According to ωB97M-V/SMD//B3LYP-D4 with no outer waters, aqueous [Ca(C6H6O7)(H2O)5] (dodecahedral, singlet, ligand bound by 1 alcohol OH and 2 carboxyl O, protonated at carboxyl O and coordinated alcohol O; ligand, in any protonation state: citrate) has a lowest Ca–O(carboxyl) Wiberg bond index of 0.06, a highest WBI among the bonds from Ca to the ligand's carboxyl O atoms of 0.07, a Wiberg bond order from calcium to the ligand's alcohol OH of 0.04, a smallest Ca–O(water) Wiberg bond index (WBI) of 0.04 and a Ca–H₂O Wiberg bond order (highest value) of 0.06.